DFT results

With HSE06+D3, we obtain for C4Cl3CoO4Sn in R3 an average electron effective mass of 3.00 m_0.
With GGA-PBEsol, we obtain for TaNaO3 in Cmmm an average electron effective mass of 0.48 m_0.
With r2SCAN+rVV10, we obtain for C8H6CrS4 in P-1 an average electron effective mass of 1.76 m_0.
Calculations on CdCN2 in R-3m (under biaxial strain of -2.4% in the (0001) plane) with r²SCAN yield an average electron effective mass of 0.71 m_0.
With LAK, we obtain for CdAg2SiS3Te in Cm an average electron effective mass of 0.20 m_0.
With GGA-PBEsol, we obtain for Zr2Mo3WO16 in P1 (+1% biaxial strain in the (001) plane, other dimensions held) an average electron effective mass of 1.81 m_0.
With HSE06, we obtain for Al2ScYN4 in I-4m2 (remark: doubtful) an average electron effective mass of 0.36 m_0.
With r²SCAN, we obtain for wurtzite MgSe in P6_3mc (-1.5% [11-20] uniaxial strain) an average electron effective mass of 0.22 m_0.
Calculations on MgCdS2 in P3m1 (-1% biaxial strain in the (10-10) plane) with GLLB-SC yield an average electron effective mass of 0.24 m_0.
With r²SCAN, we obtain for Ti2SiGeO8 in I-4m2 an average electron effective mass of 3.59 m_0.
With r²SCAN, we obtain for orthorhombic AgCNS in Pnnm (+1% uniaxial strain along [001]) an average electron effective mass of 0.79 m_0.
Calculations on Mg2BaSi2O7 in C2/c (+1% [100] uniaxial strain) with r2SCAN+D3(BJ)-ATM+SOC yield an average electron effective mass of 0.43 m_0.
With LDA, we obtain for WMoIn2N6 in R3 an average electron effective mass of 0.88 m_0.
With PBEsol+D3(BJ), we obtain for In2Al3AsSb4 in Cm an average electron effective mass of 0.04 m_0.
Calculations on CuYS2 in C2/m (fixed YCuSe2 cell) with HSE06 (remark: doubtful) yield an average electron effective mass of 0.89 m_0.
Calculations on C4H9NO4Se in Pc (under an applied pressure of 3 GPa) with HISS yield an average electron effective mass of 1.70 m_0.
Calculations on C6H6F8O6 in C2/c (under an applied pressure of 4 GPa) with rVV10 (remark: doubtful) yield an average electron effective mass of 3.17 m_0.
With TPSS, we obtain for TiInCu2NaSe4 in P-42m an average electron effective mass of 0.73 m_0.
Calculations on LiBSe2 in I-42d (-1.5% uniaxial strain along [001], other dimensions held) with r²SCAN yield an average electron effective mass of 0.40 m_0.
Calculations on YSF in P6_3/mmc with GGA-PBEsol yield an average electron effective mass of 0.66 m_0.
Calculations on Nb2MgO6 in P-31m with HSE06 yield an average electron effective mass of 1.69 m_0.
With TASK, we obtain for Zn2PbO3 in Immm an average electron effective mass of 0.83 m_0.
With HLE17, we obtain for BaReF6 in R-3 (remark: doubtful) an average electron effective mass of 7.18 m_0.
Calculations on Cu2Ga2S3Te in C2 with PBEsol+D3(BJ) yield an average electron effective mass of 0.11 m_0.